Simulation summary

compound & space group & method & static relative permittivity & observed \\
\hline
monoclinic aluminium niobate & #12 & DFT (PBEsol) & 13 & static permittivity = 12 (ceramic, microwave frequency) \\
RbYMo2O8 & Pbcn & r2SCAN meta-GGA & 9 & - \\
orthorhombic lithium orthothiostannate & - & r2SCAN meta-GGA & 10 & - \\
NaKB$_2$O$_4$ & #146 & r2SCAN meta-GGA & 7 & - \\
VCsTeO$_6$ & #76 & r2SCAN meta-GGA & 23 & - \\
TlKCl$_2$ & #225 & r²SCAN+rVV10 & 16 & - \\
Nd2TiO5 & Pnma & r2SCAN meta-GGA & 17 & - \\
Sr3Ru(CN)4 & P-1 & r²SCAN+rVV10 & 16 & - \\